DFT results

Task: estimate the r2SCAN+rVV10 result for La2SnSbTe2 in P-4m2, No. 115.
Answer: mean atomic volume 31 Å3/atom

Q: What does r2SCAN, for the best-conducting or the mean polarisation give for NaCa in Pm-3m, No. 221?
A: The lowest plasmon resonance energy (max-conductivity or avg. polarization) is 7.30 eV.